Computed values

| formula | functional | remark | result |
|---|---|---|---|
| reaction Mo(CH2CHCH2)Cp(CO)* → MoCp(CO)* + CH2CHCH2* on Mo(110) | harmonic transition-state theory on optB88-vdW//rev-vdW-DF2 | the same calculation in rev-vdW-DF2 missed its lab check on barriers | 200 °C forward rate constant, log10(k/s⁻¹) 10.5; 300 °C forward rate constant, log10(k/s⁻¹) 10.9; 400 °C forward rate constant, log10(k/s⁻¹) 11.3 |
| C2* → 2 C* on the Ru(10-15) surface | harmonic transition-state theory on rev-vdW-DF2 | this method missed its lab check on barriers | 200 °C forward rate constant, log10(k/s⁻¹) -5.7; 300 °C forward rate constant, log10(k/s⁻¹) -2.5; 400 °C forward rate constant, log10(k/s⁻¹) -0.2; log10 of the reverse rate constant in s⁻¹ at 300 °C, per site at unit coverages -1.4 |